DFT results

1. AlGaH6 in Imma: revPBE+D3(BJ) polycrystalline shear modulus in the Voigt-Reuss-Hill approximation 30.82 GPa, polycrystalline Young's modulus (Hill) 70.09 GPa, max. Γ phonon freq. (computed cell) 1910 cm-1, mixing energy relative to AlH<sub>3</sub> and GaH<sub>3</sub> in the Fd-3m structure 11.89 meV per atom
2. monoclinic ordered Mg<sub>0.375</sub>Cd<sub>0.625</sub>S in Pm, #6: PET-OMAD-S+D3(BJ) (machine-learned potential) polycrystalline shear modulus in the Voigt-Reuss-Hill approximation 15.42 GPa, polycrystalline Young's modulus (Hill) 42.77 GPa, max. Γ phonon freq. (computed cell) 383.1 cm-1, ν<sub>VRH</sub> 0.387, v<sub>L</sub> (polycrystal) 4.574 km/s, S-wave velocity of the polycrystalline material 1.967 km/s